Calculations on the band of the bend of OH bonded to Si (the highest in wavenumber of 3 such; one mode per cell) at the reacting site after the step Si-O-H* + HfCl4 → Si-O-HfCl3* + HCl (earlier: SiCl4 binds at O-H and loses Cl as HCl, then H2O replaces the grafted group's Cl with OH, releasing HCl (three times)) on (101) surface of α-cristobalite SiO₂ with 4.9 Q³ silanols/nm² (1.6 nm² cell) with r²SCAN+rVV10 (remark: not checked against measurements; the product may have lower forms) yield an integrated IR absorption intensity per cell, polarised along the surface normal of 12 km/mol.